First-principles data

CsZnInP2 (space group C2/m), (100) surface, 13.3 Å film by hybrid DFT (HSE06) → theoretical minimum direct band gap 1.433 eV
C₄Hf₂TaV (space group R3̄m, rhombohedral), (112̄0) facet, d_slab = 7.9 Å by DFT (r2SCAN) → work function 3.71 eV
CuMoTi₂ (space group Fm3̄m, cubic), (110) facet, d_slab = 6.5 Å by hybrid DFT (HSE06) → DOS within ~0.2 eV of E_F 0.725 states/eV per atom
O₄TiW (space group P2₁, monoclinic) by DFT (r2SCAN) → volume per atom 9.9 Å3/atom
chalcopyrite CuGaS2 (space group I-42d) by HISS → theoretical max. energy gap near E_F 2.725 eV, theoretical ε(lowest unoccupied) − ε(highest occupied) 2.725 eV [measured: band gap = 2.43 eV]
BiFrNa₂ (space group Pmmn, orthorhombic), (100) facet, d_slab = 8.2 Å by hybrid DFT (HSE06) (remark: doubtful: this k-mesh is coarse for a metal) → E_vac − E_VBM 3.20 eV
HfSSe₃Ta (space group Pm, monoclinic), atomically thin sheet, 1 layer thick by HSE06+D3(BJ) → DOS within ~0.2 eV of E_F 0.236 states/eV per atom
CrHf₂In (space group P4/mmm, tetragonal) by HISS → DOS within ~0.4 eV of E_F 0.331 states/eV per atom
NbRu₃Ti₂ (space group P4/mmm, tetragonal), (101) facet, d_slab = 8.7 Å by optB88-vdW → DOS within ~0.2 eV of E_F 0.781 states/eV per atom
CdZn3S3Te (space group Cm), Bi substituting for S (site 3 of 3), 1 in 12 by MACE-MPA-0 (machine-learned potential) → energy of substitution 2.07 eV
Heusler AlCo₂Zr, Sc_Zr, substituted fraction x = 1/8 by DFT (LDA) → DOS within ~0.4 eV of E_F 0.693 states/eV per atom, spin polarization near the Fermi level 13.62 %, total magnetic moment per cell 4.561 μB, largest local magnetic moment (spin contribution) 0.318 μB
AlCa₂Cu₃Ge₄ (space group P4̄m2, tetragonal), Ga_Ge (site 2 of 3), 12.5% Ga doping by DFT (r2SCAN) → lattice constant a 4.037 angstrom, lattice constant c 10.82 angstrom, average distance from the impurity site to the 4 nearest atoms 2.503 angstrom, relative change in volume per atom -0.225 %
TiMn2Al (space group Fm-3m) by WC (remark: doubtful) → total magnetic moment per atom 0.74 μB per atom
InGa4Bi (space group P6/mmm) by hybrid DFT (HSE06) (remark: doubtful) → DOS within ~0.2 eV of E_F 0.293 states/eV per atom
LaPt₂SiZn (space group P4/nmm, tetragonal), (100) facet, d_slab = 8.4 Å by DFT (r2SCAN) → γ_surf 1.15 J/m2
InPtSr (space group Pnma, orthorhombic), (010) facet, d_slab = 6.8 Å by DFT-PBEsol → γ_surf 0.89 J/m2
CuHfTi (space group P4/nmm, tetragonal), (001) facet, d_slab = 10.6 Å by hybrid DFT (HSE06) → work function 3.96 eV
Co₅NiV₂ (space group I4/mmm, tetragonal) by DFT (r2SCAN) (remark: doubtful) → formation energy from the elements -0.09 eV/atom
Nb₃Ru₁₂Ta (space group Im3̄m, cubic) by DFT (r2SCAN) → ρ 11.97 g/cm³, average nearest-neighbor distance 2.734 angstrom, lattice constant a 7.743 angstrom, average nearest-neighbor distance around Nb (CN = 12) 2.739 angstrom, average nearest-neighbor distance around Ta (CN = 12) 2.733 angstrom
AgW (space group Cmme, orthorhombic), (100) facet, d_slab = 9.4 Å by DFT (r2SCAN) → average nearest-neighbor distance 2.632 angstrom, separation of the film's two opposite outermost atomic planes 8.221 angstrom, minimum nearest-neighbour distance 2.440 angstrom
MoTaW₄ (space group P2₁/m, monoclinic) by DFT (LDA) → theoretical VBM–CBM gap 0.00 eV
LaCoGeN (space group P4/nmm), (100) surface, 3.8 Å film by hybrid DFT (HSE06) → DOS within ~0.2 eV of E_F 0.240 states/eV per atom, spin polarization near the Fermi level 60.85 %, largest local magnetic moment (spin contribution) 1.932 μB
AlCu₄Hf (space group F4̄3m, cubic), Ag_Cu, substituted fraction x = 1/16 by DFT (LDA) (remark: doubtful: it includes the strain energy of another functional's geometry) → energy of substitution 0.70 eV
TiInAl2N4 (space group Pm) by hybrid DFT (HSE06) → total magnetic moment per atom 0.11 μB per atom
Sc4Zr (space group C2/m), Ti substituting for Sc, 1 in 24 by DFT (r2SCAN) → energy of substitution 0.30 eV
LuO₂ (space group C2/m, monoclinic), As_O (next to 1 O), substituted fraction x = 1/16 by HSEsol → theoretical max. energy gap near E_F 2.175 eV, theoretical ε(lowest unoccupied) − ε(highest occupied) 1.184 eV, total magnetic moment per cell 1 μB, largest local magnetic moment (spin contribution) 0.153 μB
BaZn2InSn, (100) film, about 9 Å thick (on the ordered crystal's own axes), with Ga for the outermost In by vdW-DF-C09 → theoretical VBM–CBM gap 0.00 eV
AuLa₂Ni₂ (space group Cmmm, orthorhombic), Ba_La, 25% Ba doping by PBEsol+DMFT → largest long-lived d-shell local moment in the paramagnetic state 0.091 μB, instantaneous d-shell moment (maximum over sites) 0.995 μB
Ta₂V₃W (space group R3̄m, rhombohedral) by hybrid DFT (HSE06) → DOS within ~0.4 eV of E_F 0.422 states/eV per atom
Au₅Bi₄Cu, slab cut parallel to the (110) plane, about 12 Å thick, with phosphorus in place of the outermost bismuth by hybrid DFT (HSE06) → theoretical VBM–CBM gap 0.00 eV
Ir4Co (space group C2/m), neutral Co-on-Ir antisite, 30-atom cell, Co-rich by DFT (r2SCAN) → formation enthalpy 0.25 eV
Ga₇InS₄Te₄ (space group P3m1, trigonal), As_Te (site 2 of 4), substituted fraction x = 1/12 by HSE06+D3(BJ) → energy of substitution 1.04 eV